Computed values

r²SCAN gives Pt3Si2Sr in P6/mmm a formation energy from the elements of -0.89 eV per atom. r²SCAN+U gives Fe7TiO12 in R-3m a formation energy from the elements of -1.87 eV per atom. r²SCAN gives Au3Ca2Ga3Ge2 in P-4m2 a formation energy from the elements of -0.49 eV per atom. HSEsol predicts that AuCsPd2Se4 in Cmmm has a formation energy from the elements of -0.60 eV per atom.